Computed values

ZrNbMoIr (F-43m) by r2SCAN meta-GGA => λep 0.174, mean free path le of conduction electrons at 300 K 20.32 nm
rutile RuO₂, biaxial ε∥ = +1%, (110) plane by DFT (PBEsol) => λep 0.794, mean free path le of conduction electrons at 300 K 4.384 nm
Mo3 Nb2 W1 (Cmmm) by r2SCAN meta-GGA => λep 0.283, mean free path le of conduction electrons at 300 K 15.58 nm
In1 V5 (Cmmm), at the lattice parameters of V₅Al by r2SCAN meta-GGA => λep 0.507, mean free path le of conduction electrons at 300 K 3.050 nm
Ag1 In1 Sr1 (C2/m) by r2SCAN meta-GGA => λep 0.398, mean free path le of conduction electrons at 300 K 7.014 nm
Pt1 Ru1 (Pmma), at the lattice parameters of RuRh by DFT (PBEsol) => λep 0.486, mean free path le of conduction electrons at 300 K 4.302 nm
Ni4 Si1 Y1 (Cmmm), at the lattice parameters of YNi₄Al by DFT (PBEsol) => λep 0.282, mean free path le of conduction electrons at 300 K 7.401 nm
Cu1 Ga1 Rh2 (Fm3̄m) by DFT (PBEsol) => λep 0.233, mean free path le of conduction electrons at 300 K 11.54 nm
Ba2 Li1 Nb1 O6 (Fm3̄m) by DFT (PBEsol) (remark: doubtful: a missing or small moment may come from starting with too little spin, or none) => λep 0.751, mean free path le of conduction electrons at 300 K 0.900 nm
TiTa2Si6 (C222) by r2SCAN meta-GGA => λep 0.251, mean free path le of conduction electrons at 300 K 18.55 nm
Ba2Ag3In (Cm) by r2SCAN meta-GGA => λep 0.270, mean free path le of conduction electrons at 300 K 5.829 nm
MgHfAgZn (F-43m) by DFT (PBEsol) (remark: doubtful: two programs disagree under PBEsol) => λep 0.310